First-principles data

MS-PBEl predicts that orthorhombic carbon bisulfide (CS₂) (space group Pna2₁) (at 1.5 GPa) (remark: doubtful: it includes the strain energy of another functional's geometry) has an enthalpy relative to the Pnma structure of 1.37 meV/atom.